Computed values

| Compound | System | Method | Remark | Voronoi spin population of the atom [electrons] |
|---|---|---|---|---|
| diamond cubic Si | Au_i center, charge 0, spin 1/2, about Td symmetry, nucleus: Si with 4 Si at 2.36 Å, 7.08 Å from the atom with the most spin, mean of 4 alike | DD-PBE0 on HSE06 geometries | this charge is never the stable one; probably depends on the cell's size | 0.001 |